Simulation summary

At the PET-MAD-S 1.6 (machine-learned potential) level, Fr₂ZnF₅ (P4/mmm, no. 123) shows a polycrystalline shear modulus in the Voigt-Reuss-Hill approximation of 20.62 GPa, an E_VRH of 52.60 GPa, an elastic tensor component C11 of 64.69 GPa, an elastic tensor component C12 of 15.66 GPa, an elastic tensor component C13 of 28.68 GPa and an elastic tensor component C33 of 83.41 GPa.

According to MACE-MPA-0 (machine-learned potential), Cu₄Sb (I4/m, no. 87) has a polycrystalline shear modulus in the Voigt-Reuss-Hill approximation of 27.20 GPa, an E_VRH of 75.23 GPa, an elastic tensor component C11 of 142.9 GPa, an elastic tensor component C12 of 82.94 GPa, an elastic tensor component C13 of 92.45 GPa and an elastic tensor component C33 of 142.9 GPa.

According to GGA-PBEsol, RbKPdBrCl₃ (Pm, no. 6) has a polycrystalline shear modulus in the Voigt-Reuss-Hill approximation of 7.53 GPa, an E_VRH of 18.94 GPa, a highest phonon frequency at q = 0 for the cell used in the calculation of 332.3 cm^-1, an alloy formation enthalpy from the Pmmm parent compounds RbKPdBr₄ and RbKPdCl₄ of 0.890 meV per atom, a ν (Hill average) of 0.258 and a vL (polycrystal) of 2.693 km s⁻¹.

At the rVV10 level, MgNbVO₂F₈ (Cm, no. 8) shows a polycrystalline shear modulus in the Voigt-Reuss-Hill approximation of 9.02 GPa, an E_VRH of 24.13 GPa, a highest phonon frequency at q = 0 for the cell used in the calculation of 1065 cm^-1, an alloy formation enthalpy from the C2/m parent compounds MgV₂O₂F₈ and MgNb₂O₂F₈ of 2.540 meV per atom and a ν (Hill average) of 0.337.

According to GGA-PBEsol, Li₂MgBrCl₃ (Amm2, no. 38) has a polycrystalline shear modulus in the Voigt-Reuss-Hill approximation of 15.46 GPa, an E_VRH of 38.61 GPa, a highest phonon frequency at q = 0 for the cell used in the calculation of 369.0 cm^-1, an alloy formation enthalpy from the Cmmm parent compounds Li₂MgBr₄ and Li₂MgCl₄ of 5.511 meV per atom, a ν (Hill average) of 0.249 and a vL (polycrystal) of 4.163 km s⁻¹.

At the PET-OMat-S+D3(BJ) (machine-learned potential) level, B₇N₅P₂ (I-4m2, no. 119) shows a polycrystalline shear modulus in the Voigt-Reuss-Hill approximation of 223.2 GPa, an E_VRH of 526.3 GPa, an elastic tensor component C11 of 511.7 GPa, an elastic tensor component C12 of 73.24 GPa, an elastic tensor component C13 of 186.7 GPa and an elastic tensor component C33 of 573.8 GPa.

According to PET-MAD-S 1.6 (machine-learned potential), MgHg2Zn2Te5 (R3m) has a polycrystalline shear modulus in the Voigt-Reuss-Hill approximation of 16.67 GPa, an E_VRH of 44.04 GPa, an elastic tensor component C11 of 65.49 GPa, an elastic tensor component C12 of 28.39 GPa, an elastic tensor component C13 of 26.01 GPa and an elastic tensor component C33 of 77.08 GPa.

At the PET-OMAD-S (machine-learned potential) level, Ag₂AlGaS₄ (I-4, no. 82) shows a polycrystalline shear modulus in the Voigt-Reuss-Hill approximation of 19.37 GPa, an E_VRH of 53.21 GPa, an elastic tensor component C11 of 89.56 GPa, an elastic tensor component C12 of 65.05 GPa, an elastic tensor component C13 of 59.95 GPa and an elastic tensor component C33 of 82.50 GPa.

According to PET-OMat-S (machine-learned potential), Al₃As₂Sb (P3m1, no. 156) has a polycrystalline shear modulus in the Voigt-Reuss-Hill approximation of 34.33 GPa, an E_VRH of 86.22 GPa, an elastic tensor component C11 of 108.3 GPa, an elastic tensor component C12 of 34.65 GPa, an elastic tensor component C13 of 30.09 GPa and an elastic tensor component C33 of 123.4 GPa.

At the PET-OMAD-S (machine-learned potential) level, YFe₂Si₂ (I4/mmm, no. 139) shows a polycrystalline shear modulus in the Voigt-Reuss-Hill approximation of 77.13 GPa, an E_VRH of 195.9 GPa, an elastic tensor component C11 of 244.2 GPa, an elastic tensor component C12 of 82.90 GPa, an elastic tensor component C13 of 107.3 GPa and an elastic tensor component C33 of 197.1 GPa.

At the PET-OMat-S (machine-learned potential) level, AuCuInGaSe₄ (I-4, no. 82) shows a polycrystalline shear modulus in the Voigt-Reuss-Hill approximation of 19.51 GPa, an E_VRH of 52.38 GPa, an elastic tensor component C11 of 72.38 GPa, an elastic tensor component C12 of 48.21 GPa, an elastic tensor component C13 of 47.03 GPa and an elastic tensor component C33 of 69.89 GPa.

At the r²SCAN level, pyrite-type RuS₂ (under an applied pressure of 6 GPa) shows a polycrystalline shear modulus in the Voigt-Reuss-Hill approximation of 140.7 GPa, an E_VRH of 345.6 GPa, an elastic tensor component C11 of 479.3 GPa, an elastic tensor component C12 of 78.02 GPa and an elastic tensor component C44 of 110.6 GPa.

At the EAM (force field) level, Ti₅Mo₃ (Pmm2, no. 25) shows a polycrystalline shear modulus in the Voigt-Reuss-Hill approximation of 66.76 GPa, an E_VRH of 175.3 GPa, a ν (Hill average) of 0.313, a vL (polycrystal) of 6.118 km s⁻¹, a polycrystalline transverse sound velocity of 3.192 km s⁻¹ and an elastic Debye temperature θD of 415.9 K.

According to PET-OMAD-S (machine-learned potential), Ti₄C₂AsP (P-6m2, no. 187) has a polycrystalline shear modulus in the Voigt-Reuss-Hill approximation of 107.8 GPa, an E_VRH of 268.9 GPa, an elastic tensor component C11 of 269.6 GPa, an elastic tensor component C12 of 111.1 GPa, an elastic tensor component C13 of 131.6 GPa and an elastic tensor component C33 of 319.6 GPa.

According to rVV10, In6TeS5 (Cm) has a polycrystalline shear modulus in the Voigt-Reuss-Hill approximation of 12.83 GPa, an E_VRH of 33.29 GPa, a highest phonon frequency at q = 0 for the cell used in the calculation of 279.1 cm^-1, an alloy formation enthalpy from the R-3m parent compounds InTe and InS of 11.63 meV per atom and a ν (Hill average) of 0.297.

According to GGA-PBEsol, MgHgSn₂As₃P (P1, no. 1) has a polycrystalline shear modulus in the Voigt-Reuss-Hill approximation of 23.22 GPa, an E_VRH of 61.03 GPa, a highest phonon frequency at q = 0 for the cell used in the calculation of 340.9 cm^-1, an alloy formation enthalpy from the I-4 parent compounds MgHgSn₂As₄ and MgHgSn₂P₄ of 1.244 meV per atom, a ν (Hill average) of 0.314 and a vL (polycrystal) of 3.942 km s⁻¹.